Computed values

TASK predicts that a substitutional Si on the site of a threefold Al with three N neighbours, near an interface of Si3N4 on polar Al0.25Ga0.75N (cation-polar (0001) Al0.25Ga0.75N/Si3N4 interface #1, site 0.7 Å into Al0.25Ga0.75N) (remark: one site in one model; the same calculation in HSE06 missed its lab check) has a transition level above valence band of Al0.25Ga0.75N (+1/0) of 2.30 eV.